| Compound | Symmetry | Case | Method | Remark | Result |
|---|---|---|---|---|---|
| Sn$_4$Al | Ccce | (001) slab, 9.9 Å film | DFT-HSE06 | - | density of electronic states g(E) within roughly 0.2 eV on either side of the Fermi level 0.373 states/eV per atom |
| BaTiO3 | Amm2 | Mg substituting for Ti, 1 in 8 | DFT-r2SCAN | - | unit-cell edge length a 4.004 Å; lattice constant b 5.708 Å; c lattice constant 5.724 Å; mean distance between the dopant and its 6 nearest neighbours 2.126 Å; change in average atomic volume 0.453 % |
| Mg2Ge2SbAs3 | C2 | - | LC-ωPBE | doubtful: it includes the strain energy of another functional's geometry | mixing enthalpy with respect to I-42d MgGeAs$_2$ and I-42d MgGeSb$_2$ 15.03 meV/atom |
| SnTiO3 | P21/m | (010) surface, 7.5 Å film | SevenNet-l3i5 (machine-learned potential) | - | specific surface energy 0.3 J/m² |